First-principles data

Task: estimate the PET-OMat-S (machine-learned potential) result for MoCu3RuNi3 [Pmm2, no. 25].
Answer: transverse speed of sound in a polycrystal 2.527 km/s and elastic Debye temperature 366.8 K